Calculations on the aqueous conversion of [WOF4(H2O)]⁻ (distorted octahedral, doublet) to [WOF4]⁻ (square pyramidal, doublet) (balanced by liquid water) with PBE0-D3(BJ)/SMD//B3LYP-D4 with no outer waters (remark: not checked against measurements) yield a ΔG⦵ at 25 °C of 5.3 kJ mol⁻¹. Calculations on an ordered monolayer of the thiol C7H8S (R-SH → RS* + H*, R = benzyl, H* on a surface anion) on clean (001) surface of monoclinic WO<sub>3</sub> (areal density 1.84 nm⁻², 1-molecule supercell) with optB88-vdW on rev-vdW-DF2 geometries (remark: not checked against measurements; protons moved, so the layer isn't quite the equation's product) yield a reaction energy per molecule relative to the uncoated surface and gas-phase molecules (negative = favorable) of -1.43 eV. Calculations on the reaction Ti(N(CH3)2)2Cl2* → Ti(N(CH3)2)2Cl* + Cl* on Al-terminated Al3Ti(110) precovered with 17.1 H per nm² (in-plane cell area 1.4 nm²) with RPBE//rev-vdW-DF2 (remark: the barrier may be far too high, as the path may not begin at the reactant's lowest pose; the layer rearranges into a higher form than its reference, and a lower one may exist; the search may have missed a lower arrangement of the layer; it binds differently on the clean surface; the top lies below the separated reactants or products) yield a ΔΔE_TS (covered − clean, each vs. gas phase) of 0.19 eV. Calculations on Ni<sub>B</sub> in c-boron nitride (charge 0, spin 3/2, about Td symmetry, nucleus: B with 4 N at 1.56 Å, 3.61 Å from the atom with the most spin, mean of 6 alike) with r²SCAN on HSE06 geometries (remark: in a test radical the isotropic part was over 25% off the all-electron value) yield an isotropic ¹¹B hyperfine coupling constant of -0.21 MHz and a b(¹¹B) (A∥ = a + 2b) of 0.46 MHz. Calculations on the 9 non-hydroxyl O atoms (those within 4 Å of the defect) at interstitial H (charge +1; as a hydroxyl; nearest metals In at 2.4 Å, In at 2.6 Å, In at 2.7 Å, In at 2.8 Å and In at 3.1 Å) in amorphous In-Ga-Zn oxide (In:Ga:Zn = 10:1:1) with DFT-r2SCAN (remark: not checked against measurements; a learned potential made the glass; without the cell's charged background, about 0.2 eV higher per unit of positive charge) yield an average initial-state O 1s core-level binding energy shift relative to the same atoms in the defect-free structure of 0.08 eV. With one-shot HSE06 on r²SCAN+rVV10 orbitals and geometries, we obtain for a free-standing (110)-cut membrane of rutile-structured TiO<sub>2</sub> (P42/mnm) comprising 6 cationic layers (2×1 cell, bare, 1 Ca on Ti sites and 1 O vacancy per 38 Å² cell, dopants in the outermost cation layer) (remark: not checked against measurements; the k-mesh can miss a band edge) an ionization energy (IE) on the side nearer the dopant atoms of 7.30 eV and a VBM depth below the far-side vacuum level of 8.32 eV. With DD-r²SCAN, we obtain for B<sub>Si</sub> in sinoite (disilicon dinitride oxide) (μ<sub>tot</sub>(q = 0) = 1 μB, μ<sub>tot</sub>(q = -1) = 0 μB) (remark: such values missed their lab check) a free-to-bound emission linewidth at 0 K (electron capture in charge state 0) of 0.78 eV. Calculations on antisite disorder in Ru2Al3 [I4/mmm] (long-range order parameter 0.50, where 1 is ordered and 0 random, begun with parallel moments) with DFT-PBEsol (remark: a cell changed shape, which a film might not allow; relaxed without spin) yield a mean absolute value of the on-site magnetic moments m<sub>i</sub> of 0.00 μB and a maximum absolute atomic magnetic moment of 0.00 μB. Calculations on Mn<sub>Ga</sub>–Be<sub>Ga</sub> in gallium mononitride (GaN) (charge +1, spin 1, about Cs symmetry, nucleus: Ga with 4 N at 1.93 to 2.02 Å, 3.2 Å from the atom with the most spin, mean of 2 alike) with PBEsol on HSE06 geometries (remark: the isotropic part lacks core polarization) yield a Fermi contact term for ⁶⁹Ga of 28.8 MHz and a ⁶⁹Ga anisotropic hyperfine parameter b (A∥ = a + 2b) of 2.15 MHz. Calculations on Sr<sub>Hf</sub>–C<sub>O</sub> in hafnium zirconate (HfZrO<sub>4</sub>) [No. 7] (polar orthorhombic phase, Hf and Zr in alternate (001) planes, charge +1, spin 1/2, on the O site with 2 Hf and 2 Zr at a mean 2.19 Å, about C1 symmetry, nucleus: Zr with 7 O at 2.01 to 2.31 Å, 3.26 Å from the atom with the most spin) with DD-PBE0 on HSE06 geometries (remark: this charge is never the stable one; the isotropic part lacks core polarization) yield an axial hyperfine parameter b of ⁹¹Zr (defined by A∥ = a + 2b) of -2.11 MHz. Calculations on the reaction Co(tmeda)Cl2* → CoCl2* + tmeda* on Si-terminated CoSi2(111) (tmeda: tetramethylethylenediamine) with optB88-vdW//rev-vdW-DF2 (remark: the same calculation in rev-vdW-DF2 missed its lab check) yield an activation energy from the adsorbed reactant of 0.62 eV. With DFT-HSE06, we obtain for Zn<sub>Si</sub> in β-carborundum (3C polytype, charge -1, spin 1/2, about C3v symmetry, nucleus: Zn with 4 C at 2.01 to 2.19 Å, part of the defect, 2.19 Å from the atom with the most spin) (remark: the isotropic part lacks core polarization) a ⁶⁷Zn principal hyperfine coupling constant (smallest in magnitude) of -14.0 MHz, a middle ⁶⁷Zn A-tensor principal value (ordered by magnitude) of -48.2 MHz and a principal component of A(⁶⁷Zn) with the largest absolute value of -48.2 MHz. With G0W0@ωB97X-D3(BJ)//ωB97X-D3(BJ), we obtain for gaseous ReOF2 (name: difluorooxorhenium) (remark: not checked against measurements) a BE of occupied level 7 (levels counted from the highest, degeneracies grouped) of 15.9 eV, a BE of occupied level 8 (levels counted from the highest, degeneracies grouped) of 16.0 eV, a BE of occupied level 9 (levels counted from the highest, degeneracies grouped) of 16.6 eV, a BE of occupied level 10 (levels counted from the highest, degeneracies grouped) of 16.9 eV, a BE of occupied level 11 (levels counted from the highest, degeneracies grouped) of 17.7 eV and a BE of occupied level 12 (levels counted from the highest, degeneracies grouped) of 30.2 eV. With DFT-r2SCAN, we obtain for an In atom (bonded to 6 O; 3.77 Å from the defect) at an O vacancy (charge 0; the missing O was bonded to 3 In and 1 Zn; nearest metals In at 1.9 Å, Zn at 2.3 Å, In at 2.4 Å, In at 2.5 Å and Zn at 2.8 Å) in amorphous indium gallium zinc oxide with an atomic ratio of In:Ga:Zn = 2:1:3 (remark: such values missed their lab check, which had only other elements; a learned potential made the glass; it may ionize in a larger cell) a ¹¹⁵In quadrupolar coupling constant C_Q of -208 MHz and an EFG tensor asymmetry of 0.49. With DD-RSH-CAM, we obtain for Gd<sub>In</sub> in InAl<sub>3</sub>P<sub>4</sub> [No. 215] (ordered alloy) an only thermodynamically stable charge state of 0.00 e. With r²SCAN on r²SCAN+rVV10 geometries, we obtain for 2H-stacked MoTe<sub>2</sub> (P63/mmc) in which arsenic substitutes for 1.56% of the tellurium atoms (impurity density 4.1×10²⁰ cm⁻³) (bulk layered compound, periodic impurities in the neutral charge state, lattice vectors from r2SCAN+rVV10 before doping, SOC off) (remark: not checked against measurements) a ΔE<sub>VBM</sub> (doped − undoped, lowest sublevel, minority spin) of -0.319 eV, a share of the valence-band-edge spectral weight in its lowest-energy split component (minority spin) of 14 %, a doping-induced energy shift of the second-lowest VBM sublevel, minority spin of 0.100 eV and a 2nd-lowest E<sub>v</sub> sublevel spectral weight (minority spin) of 84 %.